Within HSE06, V_O in a-InGaZnO4 (mean of 3 O sites, each with 1 In + 3 Zn nearest neighbours) (remark: a learned potential made the glass; not checked against measurements) is found to have an E_a,min (single vacancy hop, q = +2) of 0.89 eV.

Within HSE06, missing oxygen atom in amorphous In-Zn oxide with an In-to-Zn atomic ratio of 1:1 (mean of 3 O sites, each with 1 In + 2 Zn nearest neighbours) (remark: a learned potential made the glass; not checked against measurements) is found to have an E_a,min (single vacancy hop, q = +2) of 0.60 eV.